DFT results

According to TASK, an O vacancy near the interface of SiO<sub>2</sub> on the polar faces of Al<sub>0.25</sub>Ga<sub>0.75</sub>N (1.8 Å into the amorphous SiO2 from interface 2, the N face, (000-1), of Al0.25Ga0.75N against SiO2, at a site bonded to 1 Ga + 1 Si) (remark: one site in one model; shallow levels aren't counted; the defect moves or rebonds away from this site) has a thermodynamically stable charge state for E<sub>F</sub> at the Al<sub>0.25</sub>Ga<sub>0.75</sub>N valence band maximum of 2 e and a q(E<sub>F</sub> = E<sub>CBM</sub>), Al<sub>0.25</sub>Ga<sub>0.75</sub>N of 0.00 e.
According to r2SCAN, a Si dangling bond (backed by three N) after O addition, near the interface of Si<sub>3</sub>N<sub>4</sub> on the polar faces of Al<sub>0.25</sub>Ga<sub>0.75</sub>N (1.0 Å into the amorphous Si3N4 from interface 2, the N face, (000-1), of Al0.25Ga0.75N against Si3N4) (remark: one site in one model; shallow levels aren't counted; a lower structure may be missing; the passivant also bonds to other atoms; its rebonding leaves an atom further out short of a bond) has a thermodynamically stable charge state for E<sub>F</sub> at the Al<sub>0.25</sub>Ga<sub>0.75</sub>N valence band maximum of 1 e and a q(E<sub>F</sub> = E<sub>CBM</sub>), Al<sub>0.25</sub>Ga<sub>0.75</sub>N of -1 e.